Simulation summary

amorphous gallium-zinc oxide (1:2 Ga:Zn), O atom (bonded to 1 Ga and 2 Zn at 1.81 to 1.93 Å), defect-free, quenched sample 6 by LAK on r²SCAN geometries (remark: such values missed their lab check; a learned potential made the glass; the sign means little, as η is near 1) → C_Q(¹⁷O) 3.98 MHz
gaseous Fe(dmbd), name: (2,3-dimethylbutadiene)iron by CCSD(T)//ωB97X-D3(BJ) (remark: not checked against measurements) → vertical ionization energy 6.61 eV, adiabatic IE 6.23 eV, EA_v 0.46 eV
exchange reaction MoO2Br2(g) + TiCl4(g) → MoO2BrCl(g) + TiBrCl3(g) by transition-state theory with Eckart tunneling on r²SCAN-D4//ωB97X-D3(BJ) (remark: not checked against measurements; a lower saddle may exist) → log10 of the high-pressure-limit rate constant (cm³ molecule⁻¹ s⁻¹) at 100 °C -20.0, log10 of the high-pressure-limit rate constant (cm³ molecule⁻¹ s⁻¹) at 200 °C -19.1, log10 of the high-pressure-limit rate constant (cm³ molecule⁻¹ s⁻¹) at 300 °C -18.5, log10 of the high-pressure-limit rate constant (cm³ molecule⁻¹ s⁻¹) at 400 °C -18.0
GaN (gallium nitride), F(i)–Li(Ga) complex, charge -2, spin 1/2, about Cs symmetry, nucleus: F with 1 Li at 1.76 Å, part of the defect, 2.18 Å from the atom with the most spin by hybrid DFT (HSE06) → local spin population from Voronoi analysis 0.082 electrons, spin-up minus spin-down s occupation in the atom's PAW sphere 0.003 electrons, net p-electron spin within the atom's projector augmented-wave sphere 0.075 electrons
oxygen interstitial (O_i) in the vicinity of the monolayer MoS2/a-HfO2 interface, 3.7 Å into the amorphous HfO2 from interface 2, bonded to 1 Hf + 1 O at charge +1, bonded to 3 Hf at charge -2, Fermi level at the VBM of monolayer MoS2, against O2 molecules by HISS (remark: one site in one model; not converged with the cell's size; its depth differs with its charge; not checked against measurements) → ΔEf, charge state -1 2.94 eV
monoclinic (P21/c) Hf0.5Zr0.5O2 with Sc on 3.12% of the cation sites and P on 3.12% of the cation sites, stress-free, one quasi-random Hf15Zr15ScPO64 cell by DFT (r2SCAN) (remark: not checked against measurements) → E − E_Pca2_1 -45.5 meV per formula unit
uncovered TiN(100) substrate, one impact of a neutral 50 eV Ar atom, incident along the normal, on a line that passes 0.63 Å from N at the top and 1.49 Å from Ti 0.2 Å below the top, slab at 0 K, depths below the host's highest atom, negative above it by r²SCAN molecular dynamics (remark: one trajectory, not a mean) → projectile KE after 24.6 fs 17.54 eV, projectile KE after 31.9 fs 8.09 eV, projectile KE after 93 fs 2.02 eV, projectile KE after 149.4 fs 3.72 eV, projectile KE after 174.8 fs 7.74 eV, projectile KE after 204.8 fs 9.13 eV
wurtzite AlN (P63mc), vacancy of Al next to a vacancy of N, net spin 1 μB at charge +3 and 0 μB at charge +2, in a metastable form at charge +2 by DD-r²SCAN (remark: the spin is unsure; may be a broken-symmetry spin state) → generalised configuration coordinate offset ΔQ between the +3 and +2 charge states 1.35 amu^½ Å, largest atom displacement on changing charge state, +3/+2 0.17 Å